Simulation summary

Formula; System; Theory; Remark; Result
low-density non-crystalline InGaZnO4 (mass density 5.53 g/cm³); "Zn atom (bonded to 3 O and 1 H; to 4 O without the defect; 1.74 Å from the defect) at interstitial H (charge -1; as H on metal; nearest metals Zn at 1.6 Å, Zn at 1.7 Å, In at 2.3 Å, Ga at 3.3 Å and Zn at 3.5 Å)"; HSE06 on r2SCAN geometries; "such values missed their lab check; a learned potential made the glass; usually not the lowest form at this charge"; C_Q(⁶⁷Zn) 38.6 MHz
indium zinc oxide (amorphous, 1 In per 3 Zn); "Zn atom (bonded to 4 O; 3.52 Å from the defect) at an O vacancy (charge +2; the missing O was bonded to 2 In and 2 Zn; nearest metals In at 2.1 Å, Zn at 2.6 Å, Zn at 2.6 Å, In at 2.7 Å and Zn at 3.2 Å)"; LAK on r2SCAN geometries; "such values missed their lab check; a learned potential made the glass; includes a lasting rearrangement of the glass"; C_Q(⁶⁷Zn) -8.8 MHz
indium zinc oxide (amorphous, 1 In per 1 Zn); "Zn atom (bonded to 4 O; 2.71 Å from the defect) at interstitial H (charge +1; as a hydroxyl; nearest metals Zn at 2.4 Å, In at 2.5 Å, Zn at 2.6 Å, In at 2.7 Å and Zn at 2.7 Å)"; HSE06 on r2SCAN geometries; "such values missed their lab check; a learned potential made the glass; includes a lasting rearrangement of the glass"; C_Q(⁶⁷Zn) -18.3 MHz
non-crystalline In–Ga–Zn oxide with [In]:[Ga]:[Zn] = 1:3:6; Zn atom (bonded to 5 O at 1.90 to 2.19 Å), defect-free, quenched sample 3; LAK on r2SCAN geometries; "such values missed their lab check; a learned potential made the glass"; C_Q(⁶⁷Zn) 26.0 MHz
non-crystalline In–Ga–Zn oxide with [In]:[Ga]:[Zn] = 2:1:1; "Zn atom (bonded to 4 O; 3.72 Å from the defect) at an O vacancy (charge 0; the missing O was bonded to 1 In, 1 Ga and 2 Zn; nearest metals In at 1.5 Å, Ga at 1.8 Å, Zn at 1.8 Å, Zn at 2.8 Å and Ga at 3.7 Å)"; LAK on r2SCAN geometries; "such values missed their lab check; a learned potential made the glass"; C_Q(⁶⁷Zn) 31.1 MHz
non-crystalline In–Ga–Zn oxide with [In]:[Ga]:[Zn] = 1:1:2; "Zn atom (neighbours O at 1.93, 2.02, 2.02 and 2.03 Å; nearest metal Zn at 2.93 Å; 3.92 Å from the defect) at interstitial H (charge +1; as a hydroxyl; nearest metals Zn at 2.3 Å, In at 2.5 Å, Zn at 2.6 Å, In at 2.7 Å and Zn at 3.2 Å)"; LAK on r2SCAN geometries; "such values missed their lab check; a learned potential made the glass"; "C_Q(⁶⁷Zn) 17.3 MHz; EFG asymmetry parameter η 0.60"
non-crystalline In–Ga–Zn oxide with [In]:[Ga]:[Zn] = 2:2:1; "Zn atom (bonded to 4 O; 3.03 Å from the defect) at interstitial H (charge -1; as a hydroxyl; nearest metals In at 2.5 Å, Zn at 2.5 Å, In at 2.9 Å, Zn at 3.0 Å and In at 3.2 Å)"; LAK on r2SCAN geometries; "such values missed their lab check; a learned potential made the glass; metals trap two of the electrons, and in HSE06 such forms are almost never as stable as charge +1; includes a lasting rearrangement of the glass"; C_Q(⁶⁷Zn) 10.9 MHz
non-crystalline In–Ga–Zn oxide with [In]:[Ga]:[Zn] = 5:1:6; "Zn atom (bonded to 4 O; 3.54 Å from the defect) at an O vacancy holding one H (charge -1; as H on metal; the missing O was bonded to 2 In and 2 Zn; nearest metals Zn at 1.8 Å, In at 2.0 Å, Zn at 2.3 Å, In at 2.7 Å and In at 3.7 Å)"; r²SCAN; "such values missed their lab check; a learned potential made the glass; it may ionize in a larger cell; metals trap two of the electrons, and in HSE06 such forms are almost never as stable as charge +1"; "C_Q(⁶⁷Zn) 13.2 MHz; EFG asymmetry parameter η 0.58"